DFT results

PBEsol predicts that tetragonal AlCoCu6 in P4/mmm, no. 123 has a net magnetic moment of 0.00 μB/atom. PBEsol predicts that hexagonal Co5NiRh4 in P-6m2, no. 187 (+3% uniaxial strain along [11-20], other dimensions held) has a net magnetic moment of 1.03 μB/atom.